We ran SevenNet-l3i5 (machine-learned potential) on GaIn4N5 (#87) and found that its formation energy is 0.24 eV per atom.
We ran SCAN on Ba2Ca4P2SbAs (I4mm) and found that its formation energy is -1.19 eV per atom.
When GaB3As2BiSb (#8) is calculated with PBEsol, the formation energy is 0.45 eV per atom.
We ran RPA@r2SCAN on Ag2ZnSiO4 (#121) and found that its formation energy is -1.61 eV per atom.
When Sr2H3Br (#164) is calculated with PBEsol, the formation energy is -1.06 eV per atom.
We ran PBEsol on Au2ZnSiS2Te2 (#5) and found that its formation energy is -0.20 eV per atom.
When YAgS2 (#164) is calculated with LDA, the formation energy is -1.42 eV per atom.
We ran HSE06 on Pb4HgZnTe6 (#156) and found that its formation energy is -0.31 eV per atom.
When K2OsO2Br3Cl (Fmm2) is calculated with MACE-MPA-0+D3(BJ) (machine-learned potential), the formation energy is -1.39 eV per atom.
We ran BLYP on Ni6BSn2 (#225) and found that its formation energy is -0.06 eV per atom.
When Sn2Pb4SiO8 (#119) is calculated with LDA (remark: doubtful: it includes the strain energy of another functional's geometry), the formation energy is -1.73 eV per atom.
We ran MS2 on Zn6S5Te (#156) (remark: doubtful: it includes the strain energy of another functional's geometry) and found that its formation energy is -0.70 eV per atom.
When TaNb3C4 (#221) is calculated with MACE-MPA-0 (machine-learned potential), the formation energy is -0.57 eV per atom.
We ran r2SCAN+SOC on ZrVC (Cmmm) (remark: doubtful: it includes the strain energy of another functional's geometry) and found that its formation energy is -0.61 eV per atom.
We ran LDA on Sn2CGe (P63mc) and found that its formation energy is 0.72 eV per atom.
When Cs5HBr3F (#8) is calculated with PBEsol+D3(BJ), the formation energy is -2.01 eV per atom.
When Ca2AuPd (#123) is calculated with optPBE-vdW, the formation energy is -0.83 eV per atom.
When NaZnP (P-6m2) is calculated with MS1, the formation energy is -0.40 eV per atom.
We ran rev-vdW-DF2 on CuHfO3 (#161) (remark: doubtful: it includes the strain energy of another functional's geometry) and found that its formation energy is -2.42 eV per atom.
We ran WC on BaTlO6I (#149) (remark: doubtful: it includes the strain energy of another functional's geometry) and found that its formation energy is -1.05 eV per atom.
When Nb4WCN4 (#187) is calculated with HSE06, the formation energy is -0.88 eV per atom.
We ran SevenNet-0 (machine-learned potential) on Sc4PS4 (#87) and found that its formation energy is -1.84 eV per atom.
When Rb2AuCl (#166) is calculated with TPSS, the formation energy is -1.03 eV per atom.
When Na2PbGeTe2Se2 (#42) is calculated with LDA, the formation energy is -0.56 eV per atom.